Calculated properties

Q: What does anisotropic Eliashberg theory in r2SCAN give for monoclinic Zr4Ta2C5 [C2/m]?
A: The Tc (anisotropic Eliashberg, r2SCAN) is 0.1 K.

Q: What does anisotropic Eliashberg theory in r2SCAN give for Mo2Ga2C [P63/mmc]?
A: The Tc (anisotropic Eliashberg, r2SCAN) is 0.0 K.

Task: estimate the anisotropic Eliashberg theory in r2SCAN result for tetragonal Zr4MoC4 [I4/m].
Answer: Tc (anisotropic Eliashberg, r2SCAN) 2.3 K

Task: estimate the anisotropic Eliashberg theory in r2SCAN result for Cu2TeBr [P4mm].
Answer: Tc (anisotropic Eliashberg, r2SCAN) 0.3 K

Q: What does anisotropic Eliashberg theory in r2SCAN give for AuAs2 [Pa-3]?
A: The Tc (anisotropic Eliashberg, r2SCAN) is 0.2 K.

Task: estimate the anisotropic Eliashberg theory in r2SCAN result for Ti2AlN MAX phase.
Answer: Tc (anisotropic Eliashberg, r2SCAN) 0.0 K

Task: estimate the anisotropic Eliashberg theory in r2SCAN result for orthorhombic Y3HgTe2 [Immm].
Answer: Tc (anisotropic Eliashberg, r2SCAN) 0.0 K

Task: estimate the anisotropic Eliashberg theory in r2SCAN result for Ta4C3 [R3m].
Answer: Tc (anisotropic Eliashberg, r2SCAN) 0.0 K

Task: estimate the anisotropic Eliashberg theory in r2SCAN result for monoclinic Zr5O2N5 [C2/m].
Answer: Tc (anisotropic Eliashberg, r2SCAN) 0.8 K

Task: estimate the anisotropic Eliashberg theory in r2SCAN result for orthorhombic Sr3Cu4Ge4 [Immm].
Answer: Tc (anisotropic Eliashberg, r2SCAN) 0.3 K

Task: estimate the anisotropic Eliashberg theory in r2SCAN result for orthorhombic BaZn [Pnma].
Answer: Tc (anisotropic Eliashberg, r2SCAN) 2.4 K

Q: What does anisotropic Eliashberg theory in r2SCAN give for cubic La4HgTe3 [Pm-3m]?
A: The Tc (anisotropic Eliashberg, r2SCAN) is 0.0 K.

Q: What does anisotropic Eliashberg theory in r2SCAN give for Sc2AsSe [P63/mmc]?
A: The Tc (anisotropic Eliashberg, r2SCAN) is 0.0 K.

Q: What does anisotropic Eliashberg theory in r2SCAN give for cubic Pt3In7 [Im-3m]?
A: The Tc (anisotropic Eliashberg, r2SCAN) is 0.0 K.

Task: estimate the anisotropic Eliashberg theory in r2SCAN result for HfTa6Mo5 [Immm].
Answer: Tc (anisotropic Eliashberg, r2SCAN) 1.0 K

Q: What does anisotropic Eliashberg theory in r2SCAN give for Hf2AlC MAX phase [P63/mmc]?
A: The Tc (anisotropic Eliashberg, r2SCAN) is 0.0 K.